Calculated properties

Sc2S2Se(100) surface (Immm), 14.9 Å thick film by DFT (PBEsol) → electron affinity 4.07 eV